At the DFT (r2SCAN) level, the ZnMn2Se4 (311) surface (space group Fd-3m) shows a γ_surf of 0.5 J m-2.